First-principles data

Lu$_2$Ru$_2$O$_7$ (Fd-3m, no. 227) by HSE06 → calculated smallest direct gap 1.77 eV
Cs3N2Br9 (Imm2) by HSE06 → calculated smallest direct gap 1.99 eV
KCuH$_2$ (I-42d, no. 122) by r2SCAN → calculated smallest direct gap 2.68 eV
ZnPtO3 (R-3) by HSE06 → calculated smallest direct gap 3.50 eV
Hg$_7$O$_6$Cl$_2$ (P-1, no. 2) by r2SCAN → calculated smallest direct gap 1.81 eV
Cs$_2$AgAuCl$_6$ (I4/mmm, no. 139) by HSE06 → calculated smallest direct gap 1.13 eV
Tl$_2$HgF$_4$ (P4/mmm, no. 123) by HSE06 → calculated smallest direct gap 3.44 eV
ZnSi$_2$N$_2$Br$_4$ (P2$_1$, no. 4) by HSE06 → calculated smallest direct gap 4.72 eV